Calculated properties

| formula | symmetry | system | functional | DOS near E_F (about ±0.2 eV) [states/eV per atom] |
|---|---|---|---|---|
| Ir3W | Pmmn, no. 59 | (100) slab, 8.7 Å film | PBEsol | 0.768 |
| PtIrZr2Si2 | Pmn21, no. 31 | (100) slab, 7.8 Å film | optB88-vdW | 0.736 |